First-principles data

* In₆AuSr [No. 123]: r²SCAN compression modulus 49 GPa